Computed values

According to PBEsol on HSE06 geometries, C on N's site next to Zn on Al's site in wurtzite AlN (P63mc) (charge -1, spin 1/2, about C3v symmetry, nucleus: Al with 4 N at 1.89 to 1.93 Å, 2.86 Å from the atom with the most spin) (remark: the isotropic part lacks core polarization) has a ²⁷Al isotropic hyperfine coupling constant of 2.33 MHz and a ²⁷Al dipolar hyperfine coupling b (A∥ = a_iso + 2b) of 0.56 MHz.